{"formula": "YRuCo2Ga4", "sg": "R-3m", "xc": "PBEsol+DMFT", "calculated bandgap energy [eV]": 0.00}
{"formula": "SrO2", "sg": "Cmcm", "case": "(100) surface, 10.3 Å film", "xc": "HSE06", "calculated bandgap energy [eV]": 3.96}
{"formula": "BiSeBr", "sg": "P6_3mc", "case": "sheet, number of layers: 2", "xc": "HSE06+D3", "calculated bandgap energy [eV]": 1.90, "observed": "bulk BiSeBr (Pnma): optical gap = 1.54 eV (light polarised E perpendicular to c)"}
{"formula": "MnFe2Co2", "sg": "Fmmm", "case": "(001) surface plane, thickness t = 9.9 Å", "xc": "r²SCAN", "calculated bandgap energy [eV]": 0.00}